With r2SCAN+rVV10, we obtain for Fd-3m LaPt2(111) on Fm-3m HfO2(111) (remark: this method failed a lab check: work of separation) a W_sep of 1.44 J/m^2.
With r2SCAN+rVV10, we obtain for tetragonal InGaAs2 (112) [zincblende (110)] covered by cubic indium phosphide (110), lattice match 2 a W_sep of 1.61 J/m^2, a minimum film–substrate interatomic distance of 2.38 angstrom and an interfacial dipole of 0.05 eV.